{"formula": "Ag₈CuIn₃", "sg": "P3m1", "xc": "r2SCAN", "atomic volume [Å³ per atom]": 18.8}